Calculated properties

trigonal AlIr2O6 (P321) was studied in r2SCAN meta-GGA, where its formation energy equals -1.51 eV/atom. Within r2SCAN meta-GGA, cubic cadmium(II) sulfide (F-43m) is found to have a density of 4.72 g/cm³, an energy above competing phases of -414 meV/atom and a cohesive energy of 2.82 eV/atom. In the lab, CdS (F-43m) shows a density of 4.82 g/cm³ (cubic). In the lab, CdS (P63mc) shows a cohesive energy of 132 kcal/mol. Within r2SCAN meta-GGA, monoclinic BaRh2Si9 (C2/c) is found to have a formation energy of -0.39 eV/atom. monoclinic C3Ho2Ta2 (C2/m) was studied in r2SCAN meta-GGA, where its bulk modulus equals 167 GPa.